DFT results

Task: estimate the r2SCAN meta-GGA result for a vacancy of Zn next to interstitial H in ZnTe in F-43m (charge -1, C3v symmetry, local vibrational mode: the 2nd highest of 2, a bend or wag of H across its bond to Te, 2-fold degenerate).
Answer: harmonic frequency shift on replacing the defect's hydrogen with deuterium -106.8 cm-1 and harmonic frequency ratio r = ω(H)/ω(D) for deuterium substitution of the defect's hydrogen 1.382

Task: estimate the HSE06 on r2SCAN geometries result for an O atom (bonded to 3 In; to 4 In without the defect; 2.83 Å from the defect) at an O vacancy with one H 2.8 Å away (charge -1; as H on metal; the missing O was bonded to 2 In and 1 Zn; the metals nearest to the vacant site are In at 1.8 Å, Zn at 1.9 Å, In at 2.5 Å, Zn at 2.7 Å and In at 3.6 Å) in indium zinc oxide (amorphous, 5 In per 1 Zn) (remark: such values missed their lab check; a learned potential made the glass; it may ionize in a larger cell; metals trap two of the electrons, and in HSE06 such forms are almost never as stable as charge +1).
Answer: NQCC C_Q for ¹⁷O 3.64 MHz

Task: estimate the HSE06 hybrid DFT result for the S-vacancy pair (S$_{O}$–v$_{O}$) in monoclinic hafnium(IV) oxide (ground-state configuration in each charge state) (remark: the supercell may bias an open shell's anisotropy; its two charges lie on unlike sites or axes; not checked against measurements).
Answer: (+1/0) charge transition level above the VBM at -1.5% hydrostatic volume change 4.448 eV, (+1/0) charge transition level above the VBM at +1.5% hydrostatic volume change 4.466 eV, ε(+1/0) − E$_{VBM}$ at -2% biaxial (001) strain 4.583 eV, ε(+1/0) − E$_{VBM}$ at +2% biaxial (001) strain 4.363 eV, defect level E(+1/0) − E$_v$, uniaxially stressed along [100] to -1% strain 4.450 eV and defect level E(+1/0) − E$_v$, uniaxially stressed along [100] to +1% strain 4.450 eV

Task: estimate the HSE06 on r2SCAN geometries result for an O atom (bonded to 1 In and 2 Ga; 1.79 Å from the defect) at an O vacancy holding one H (charge +1; as H on metal; the missing O was bonded to 1 In and 2 Ga; nearest metals Ga at 1.6 Å, In at 2.1 Å, Ga at 2.1 Å, In at 3.5 Å and Ga at 3.7 Å) in indium gallium oxide (amorphous, 1 In per 1 Ga) (remark: such values missed their lab check; a learned potential made the glass).
Answer: NQCC C_Q for ¹⁷O 5.96 MHz

Task: estimate the transition-state theory with Eckart tunneling on ωB97M-V//ωB97X-D3(BJ) result for the gas-phase protolysis Al(C2H5)2F + HF → Al(C2H5)F2 + C2H6 (remark: this method missed its lab check on rates; overstated, as the saddle lies below the reactants).
Answer: log10 of the high-pressure-limit rate constant (cm³ molecule⁻¹ s⁻¹) at 100 °C -10.6, log10 of the high-pressure-limit rate constant (cm³ molecule⁻¹ s⁻¹) at 200 °C -11.1, log10 of the high-pressure-limit rate constant (cm³ molecule⁻¹ s⁻¹) at 300 °C -11.5 and log10 of the high-pressure-limit rate constant (cm³ molecule⁻¹ s⁻¹) at 400 °C -11.7

Task: estimate the HSE06-D3(BJ)//r2SCAN+rVV10 result for the reaction Al(OCH3)3* + 3 H* (on O) → Al vacancy holding 3 H + Al(OCH3)3(g) at a top Al atom (originally bonded to 3 O) on bare α-Al2O3(0001) (1.37 nm² cell) (remark: not checked against measurements).
Answer: energy change on desorption of the etch product 7.33 eV

Task: estimate the PBEsol on HSE06 geometries result for Cu on Zn's site next to Li on Zn's site in wurtzite ZnO in P63mc (charge 0, spin 1, about Cs symmetry, nucleus: Cu with 4 O at 1.85 to 1.92 Å, part of the defect and with the most spin).
Answer: spin density integrated over the atom's Voronoi cell 0.793 electrons

Task: estimate the rev-vdW-DF2 result for the fragmentation of surface-bound CoH(PF$_3$)$_4$ into surface-bound CoH(PF$_3$)$_3$ and PF$_3$ on CoSi(100) with Co/Si termination and a pre-existing Si adlayer of 14.1 atoms nm⁻² (A = 1.56 nm²).
Answer: Co-P bond length in the transition state (breaking bond) 2.39 Å, ν‡ (magnitude of the imaginary frequency, fixed slab) 11 cm-1, transition-state net Bader charge of the adsorbate -0.95 e and zero-point energy correction to the forward activation energy -0.05 eV

Q: What does rev-vdW-DF2 give for the reaction MoCp2Cl2* → Mo(cyclo[CCHCHCHCH])CpCl2* + H* on Mo(110) precovered with 3.4 C2H5 per nm² (A = 1.75 nm²) (remark: this method missed its lab check on clean surfaces' barriers; further bonds break past the saddle)?
A: The difference in gas-referenced transition-state energy between the covered and clean surfaces (covered − clean) is 0.09 eV.

Q: What does r2SCAN meta-GGA give for a Si vacancy defect near the (001) Si/Si$_3$N$_4$ interface (on the Si side, 9.3 Å from interface 1, site with 4 Si nearest neighbors, Fermi level at the Si valence band maximum, Si reservoir) (remark: one site in one model; the defect moves or rebonds away from this site; the carrier is trapped on other atoms nearby; not checked against measurements)?
A: The E$_{form}$(q = -2) is 5.08 eV.

Q: What does RPBE give for interstitial C at the asymmetric 61.9° grain boundary (1 -5 5)/(-7 -1 1) (Σ17) in fluorite CoSi2 (site ranked 2 of 107 from the most stable by a learned potential, 0.99 solute atoms per nm²) (remark: not checked against measurements; may depend on the cell's size)?
A: The segregation energy E$_{seg}$ referenced to the lowest-energy site in bulk CoSi$_2$ (negative = favorable) is -0.74 eV.

Task: estimate the HSE06 hybrid DFT result for interstitial Mn in zinc-blende GeSi in F$\bar{4}$3m, cubic (an ordered alloy, charge +1, spin 2, about C3v symmetry, nucleus: Si with 4 Ge at 2.39 to 2.40 Å, 4.61 Å from the atom with the most spin, mean of 6 alike).
Answer: spin density integrated over the atom's Voronoi cell 0.003 electrons, s-orbital spin population in the atom's PAW sphere 0.001 electrons and PAW-sphere p spin population of the atom 0.003 electrons

Q: What does HSE06//r2SCAN+rVV10 give for the reaction O(surface) + H2S(g) → S(surface) + H2O(g) on initially bare rutile TiO2(110), after replacing 5.2 O per nm² by S (1.15 nm² cell) (remark: not checked against measurements; sensitive to the slab's thickness)?
A: The ΔE$_r$ averaged over coverage from 0 to this value is 0.68 eV and the coverage-averaged reaction energy, 3.5 nm⁻² → this coverage is 0.79 eV.

Q: What does r2SCAN meta-GGA give for Si on the Ti sublattice at the Σ5 symmetric tilt grain boundary with (210) boundary plane and [001] tilt axis in rock-salt TiN (Ti substitutional site, 1.0 Å off the boundary plane, 1 solute/0.80 nm²) (remark: not checked against measurements)?
A: The ΔE$_{seg}$ from a substitutional site in bulk TiN (negative = attractive) is -0.57 eV.

Q: What does RPBE//r2SCAN+rVV10 give for the reaction Mg* + 2 F* + 2 Htfac(g) → Mg vacancy + Mg(tfac)2(g) + 2 HF(g) (tfac = trifluoroacetylacetonate) at a top Mg atom (originally bonded to 5 F) on MgF$_2$(110) facet (cell area 1.58 nm²) (remark: r2SCAN+rVV10 missed its lab check on which materials etch)?
A: The ΔE$_{overall}$ per atom removed is 3.08 eV.

Task: estimate the r2SCAN+rVV10 result for a C atom (in C6H16HfN2O; bonded to 3 H and N; one of 2 alike) of the adsorbed product of the step O-Hf(NEtMe)3* + O → O-HfO(NEtMe)2* + NEtMe (earlier: Hf(NEtMe)4 binds at O-H and loses NEtMe as HNEtMe) on (101) surface of α-cristobalite SiO$_2$ with a single-silanol density of 4.9 nm⁻² (at a coverage of 0.61/nm²) (remark: the product may have lower forms).
Answer: length of the shortest carbon–hydrogen bond 1.09 Å, distance from C to its farthest bonded H neighbor 1.10 Å, C-N bond distance 1.45 Å and height relative to the topmost heavy atom of the surface before adsorption 2.8 Å

Task: estimate the rev-vdW-DF2 result for PF$_3$* on CsCl-structured RuSi(110), Ru/Si-terminated, precovered with 14.4 Si nm⁻² (A = 0.97 nm²) (remark: an adsorbed state may be short-lived).
Answer: net charge of the adsorbed species by Bader analysis -0.06 e, ΔΦ$_{ads}$ 0.39 eV and highest harmonic wavenumber of the adsorbate 811 cm-1

Q: What does r2SCAN meta-GGA give for ZnSe (F-43m) with Al on 1.56% of the Zn sites (3.4×10²⁰ cm⁻³) (periodic array of neutral dopants, at the undoped r2SCAN lattice, no spin-orbit coupling) (remark: not checked against measurements)?
A: The Fermi energy above the conduction band edge for jellium doping of the pure host to the same electron density is 0.878 eV.

Task: estimate the transition-state theory with Eckart tunneling on PBE0-D3(BJ)//ωB97X-D3(BJ) result for the gas-phase protolysis SiCl2F2 + HF → SiClF3 + HCl (remark: the same calculation in ωB97M-V missed its lab check on rates).
Answer: log10 of the high-pressure-limit rate constant (cm³ molecule⁻¹ s⁻¹) at 100 °C -27.1, log10 of the high-pressure-limit rate constant (cm³ molecule⁻¹ s⁻¹) at 200 °C -24.1, log10 of the high-pressure-limit rate constant (cm³ molecule⁻¹ s⁻¹) at 300 °C -22.1 and log10 of the high-pressure-limit rate constant (cm³ molecule⁻¹ s⁻¹) at 400 °C -20.7

Q: What does DD-r2SCAN give for interstitial Zn in BN (boron nitride) in F$\bar{4}$3m, cubic (in the energetically most favorable arrangement on its migration route) (remark: not checked against measurements)?
A: The relaxation volume of the defect with charge 0 is 20.6 Å³.

Q: What does r2SCAN on r2SCAN+rVV10 geometries give for the reaction Ge-Ge + H2S → Ge-SH + H-Ge of one molecule with one Ge-Ge bond in amorphous GeSe (at one 2.72 Å bond picked as typical, with the attacked Ge bonded to 2 Se and 1 Ge, and the leaving Ge to 2 Se and 2 Ge at angles of 114°, 115° and 127° to the bond) (remark: not checked against measurements; a learned potential made the glass; other bonds change too; includes a lasting rearrangement of the glass)?
A: The energy of the pre-reaction complex relative to the gas-phase molecule and the bare glass is 1.26 eV.

Task: estimate the HSE06 hybrid DFT result for Mn on Ga's site next to interstitial Li in wurtzite GaN in P63mc (in its lowest form at each charge) (remark: not checked against measurements).
Answer: lowest eigenvalue of the elastic dipole tensor in charge state 0 (positive for lattice expansion) 9.3 eV, middle principal value of the elastic dipole tensor P$_{ij}$ at q = 0 (positive = expands the crystal) 10.0 eV and elastic dipole tensor, max. principal value (q = 0, > 0 for expansion) 11.4 eV

Task: estimate the DD-PBE0 on r2SCAN geometries result for an extra Mn atom in amorphous fluorosilicate glass (SiOF) with 7% F (charge q = +1, E$_F$ − E$_{VBM}$ = E$_g$/2, mean of the per-cell minimum-energy sites) (remark: not checked against measurements; the glass is a bond-switching model).
Answer: solution energy relative to a free Mn atom -1.62 eV

Q: What does RPBE on rescaled r2SCAN geometries give for He trapped at a vacancy of C in WC in P-6m2 (He next to 4 W and 1 C, including the vacancy's formation, He taken from He gas, removed C referred to the pure element) (remark: not checked against measurements)?
A: The E$_{sol}$ (no ZPE) is 6.48 eV and the energy of solution corrected for zero-point vibrations using r2SCAN frequencies is 6.57 eV.